Calculated properties

According to r2SCAN+rVV10+SOC, a neutral Te vacancy in PbTe₂ (space group Pa-3) (24-atom supercell) has a computed energy gap between occupied and unoccupied states of 0.146 eV.
At the r2SCAN+D3(BJ) level, a K₂CuIrH₆(11-20) slab (space group P-3m1) (slab thickness = 11.3 Å) shows an EA of 1.78 eV.
At the r2SCAN+rVV10 level, Mn replacing Cu (5-fold site) in Sr₂MgCu₃As₄ (space group C222) (substituted fraction x = 1/9) (remark: doubtful) shows a near-E_F spin polarization of -7.20 %.
According to HSE, a Pt₂NiCu₃(100) slab (space group C2/m) (slab thickness = 3.9 Å) has a computed band gap of 0.00 eV.
According to PET-OMat-S (machine-learned potential), MgYAlGe₂ (space group P3m1) has a mean atomic volume of 22.1 Å³ per atom.
According to GGA-PBEsol, a ScHfCo₂(110) slab (space group P4/mmm) (slab thickness = 8.8 Å) has a WF of 4.07 eV.
At the r²SCAN level, Ra2SH2 (space group I4/mmm) shows a C44 of 9.40 GPa, a Poisson's ratio from the Hill-averaged bulk and shear moduli of 0.314, a polycrystalline longitudinal sound velocity of 2.972 km s⁻¹, a polycrystalline transverse sound velocity of 1.548 km s⁻¹ and a θ_D^el of 175.9 K.
At the HSE level, a zinc molybdenum oxide(010) slab (space group P2₁/c) (slab thickness = 10.2 Å) shows a mean distance to the closest neighbouring atom of 1.761 angstrom, a film thickness measured between the outermost atomic centers of 8.742 angstrom and a shortest interatomic contact of 1.678 angstrom.
At the PET-OMat-S (machine-learned potential) level, BaSr₃Ir₄ (space group Pm) shows a modulus of rigidity (Hill average) of 20.23 GPa, a VRH-averaged elastic modulus E of 54.15 GPa, an ω_max(Γ) of the simulation cell of 257.5 cm^-1, a mixing enthalpy with respect to Pnma BaIr and Pnma SrIr of 7.594 meV per atom, a Poisson's ratio from the Hill-averaged bulk and shear moduli of 0.339 and a polycrystalline longitudinal sound velocity of 3.161 km s⁻¹.
According to r²SCAN, TaSiC₂ (space group P1) has an electronic density of states near the Fermi level (within about 0.4 eV) of 0.309 states/eV per atom.
At the HSE level, P substituting for O (4-fold site) in MgCuVO4 (space group Cmcm) (1 in 16) shows a computed widest gap in the density of states around E_F of 1.120 eV, a computed energy gap between occupied and unoccupied states of 1.120 eV, a M_tot per cell of 1 Bohr magnetons and a highest spin magnetic moment among all atomic sites of 0.273 Bohr magnetons.
According to r2SCAN+SOC, a neutral Sn vacancy in Pt₄Sn (space group C2/c) (30-atom supercell) has an electronic density of states near the Fermi level (within about 0.4 eV) of 0.642 states/eV per atom.